Computed values

Formula  Space group  experiment  Method  Remark  Formation energy from the elements [eV atom⁻¹]
Sc3CoCu2Al3  P-62m  -  PBEsol  -  -0.49
Pt3Ge  Imma  -  r2SCAN  -  -0.31
PbHg4Se2Te3  C2/m  -  SevenNet-0 (machine-learned potential)  -  -0.14
Y4Hf3Ge3O18  Cm  -  MACE-MPA-0 (machine-learned potential)  -  -2.99
BeHg3S2Te2  R3m  -  MACE-MPA-0 (machine-learned potential)  -  -0.21
WNi7  I4/mmm  -  PBEsol  -  -0.05
Sr2Au2Bi  Cmmm  -  MACE-MPA-0 (machine-learned potential)  -  -0.80
K2LaRuO6  Fm-3m  -  BEEF-vdW  -  -1.80
KAuCdTe2  P2/c  -  r2SCAN  -  -0.65
W2HfS2Se4  P3m1  -  r²SCAN+D3(BJ)  -  -0.87
KAlS2  C2  -  PET-MAD-S 1.6 (machine-learned potential)  -  -1.51
CePt  Pm-3m  CePt (Cmcm): formation enthalpy = -207.6 kJ/mol (298 K, high temperature calorimetry)  AM05  doubtful: it includes the strain energy of another functional's geometry  -0.83
Hf4Fe3Co  Pmmm  -  SevenNet-l3i5 (machine-learned potential)  -  -0.40
Cs4Ag2PBi  Amm2  -  HSE06  -  -0.36
SrRh6Sn3Bi  P-6m2  -  r2SCAN  -  -0.42
Li3Ge  Fm-3m  -  PBEsol  -  -0.34
Ag3NbS3Te  R3m  -  HSE06  -  -0.54
BaBi2  P2_1/m  -  PBEsol  -  -0.70
TiNi3Ge2  P6_3/mmc  -  LDA  doubtful: it includes the strain energy of another functional's geometry  -0.52
MgZn8  I4/mmm  -  HSE06  -  0.01
Ba2HfOS3  Immm  -  WC  -  -2.34
ThRhP  F-43m  -  MACE-MPA-0 (machine-learned potential)  -  -0.96
Sb2MoO6  Aea2  -  r2SCAN  doubtful: it includes the strain energy of another functional's geometry  -1.77
Zr3V3Ir2  Pmm2  -  PET-MAD-S 1.6 (machine-learned potential)  -  -0.36
NaBiTi2O6 (BNT)  C2/m  -  WC  doubtful: it includes the strain energy of another functional's geometry  -2.44
Ni5PbSi  P4/mmm  -  WC  doubtful: it includes the strain energy of another functional's geometry  -0.15
MgPt4Ni2Pd2  Imm2  -  PBEsol  -  -0.20
Al2NAs  R-3m  -  SOGGA  -  -0.22
Hf2ZrNi4Sb4  I-42m  -  HSE06  doubtful: it includes the strain energy of another functional's geometry  -0.76
TiFeIr6  P-6m2  -  OFR2  not the ground state  -0.36
LiCdSeH  R-3m  -  PBEsol+D3(BJ)  -  -0.47
Ti2W2Cu3  P3m1  -  r2SCAN  -  0.06